Hf5Si4 (space group P-31m), neutral Hf vacancy (8-fold site), Si-rich case, periodic cell with 54 atoms by HSE06 (remark: doubtful: it includes the strain energy of another functional's geometry) -> formation energy 1.51 eV
Mg5In (space group Cmmm), neutral Mg vacancy (site 3 of 3), 36-atom cell, In-rich by r²SCAN -> formation energy 0.75 eV
ordered PbS0.75Te0.25 (space group Amm2), neutral Te vacancy, 32-atom supercell, elemental reference states by GGA-PBEsol -> formation energy 1.75 eV
In7P5Sb2 (space group P1), neutral H in an interstitial position, 28-atom supercell, elemental reference states by PET-MAD-S 1.6 (machine-learned potential) -> formation energy 0.95 eV
NiCo2S4 (space group Fd-3m), neutral Ni vacancy, 28-atom supercell, elemental reference states by SevenNet-l3i5 (machine-learned potential) -> formation energy 1.60 eV
Cd5Zn3Se8 (space group P3m1), neutral Se vacancy (site 4 of 8), 48-atom cell, from the pure elements by vdW-DF2 (remark: doubtful: it includes the strain energy of another functional's geometry) -> formation energy 1.04 eV
Hg3Se2Te (space group Pmm2), neutral Se vacancy (site 2 of 3), 24-atom cell, from the pure elements by GGA-PBEsol -> formation energy 1.41 eV
ordered In0.875Ga0.125As0.625Sb0.375 (space group R3m), neutral As-on-In antisite (site 5 of 7), 48-atom supercell, elemental reference states by GGA-PBEsol (remark: doubtful: it relaxed to a cell whose proportions differ from the given one's by over 8%) -> formation energy 1.66 eV